Simulation summary

| Crystal | Symmetry | Method | Remark | Bulk modulus [GPa] |
|---|---|---|---|---|
| MoPt4 | I4/mmm | EAM (force field) | - | 233 |
| Cr$_4$Ir$_4$Ru | Imm2, No. 44 | MACE-MPA-0 (machine-learned potential) | - | 241 |
| CdGa$_2$Sc$_2$ | P4/mbm, No. 127 | HSE06 | doubtful: it relaxed to a cell whose proportions differ from the given one's by over 8% | 81 |
| Mn$_3$Ni$_2$Pt$_2$Ru$_3$ | P4mm, No. 99 | PET-OMat-S (machine-learned potential) | not the ground state | 190 |